Computed values

## clean (001) face of TiSi2 in the C54 structure, N atom (bonded to 2 Si and 2 Ti of the surface) of reacted Co(CO)3(NO) (split into C3CoO3 (on Si and Ti), N (on Si and Ti) and O (on Si and Ti)), at a coverage of 0.64/nm²
r2SCAN+rVV10 results
remark: the thin slab distorts; the surface is metastable, as it has a lower form; other products may be lower
bond length N-Si (to the surface): 1.76 Å
shortest bond length N-Ti (to the surface): 2.06 Å
longest bond length N-Ti (to the surface): 2.11 Å
height above the adsorbate-free surface's top heavy atom: 0.0 Å